DFT-r2SCAN predicts that interstitial F at the threading mixed (a+c) dislocation in GaN (P63mc) (Burgers vector 1/3⟨11-23⟩, line along [0001], glide plane (1-100), lowest core structure found, one defect per 10.4 Å of line) has a distance from F to its nearest atom (in the bulk, charge -1) of 1.97 Å and a Löwdin charge of F (in the bulk, charge -1) of -0.44 e.